Computed values

cubic Cu (copper) [Fm3̄m], under uniaxial strain perpendicular to (100), in-plane lattice parameters fixed
functional: r2SCAN
initial uniaxial-strain modulus: 202 GPa